DFT results

[RPBE on rescaled rev-vdW-DF2 geometries] inward diffusion of H at the TiN(100) surface, H coverage 9.8 nm⁻² (7 per cell), least strongly bound atom, lowest-energy subsurface site at depth ≤ 2.15 Å → lowest-energy site at depth 2.15–4.3 Å, others stay on the surface (remark: not checked against measurements; metastable, as a structure with two adatoms bonded lies lower; not the effective barrier, as the route passes a lower minimum that would trap the atom): energy of the saddle point relative to the starting site (without zero-point energy) = 1.52 eV
[RPBE on rescaled rev-vdW-DF2 geometries] inward diffusion of P at the Si/Ti-terminated C54-TiSi2(131) surface, axes a < b < c, 1.4 P atoms/nm², from its most stable site up to 2.15 Å deep to that 2.15 to 4.3 Å deep (remark: not checked against measurements; a host atom moved far off its site; metastable, as a structure with a displaced host atom lies over 1 eV lower; the saddle leads to a state with a displaced host atom; not the effective barrier, as the route passes a lower minimum that would trap the atom): energy of the saddle point relative to the starting site (without zero-point energy) = 0.41 eV